Computed values

formula  case  method  remark  Ge–Se distance (attacked atom to leaving atom) [Å]  interatomic distance from the attacked Ge center to the attacking H of the reacting molecule [Å]  d(H_attacking–H_transferred) [Å]  distance between the leaving Se and the transferred H [Å]
amorphous GeSe2  reaction Ge-Se + H2 → Ge-H + H-Se of one molecule with one Ge-Se bond, at one 2.37 Å bond picked as typical, with the attacked Ge bonded to 4 Se, and the leaving Se to 2 Ge at an angle of 98° to the bond, with the molecule beside it, before it reacts  r²SCAN+rVV10  a learned potential made the glass  2.38  3.62  0.75  3.43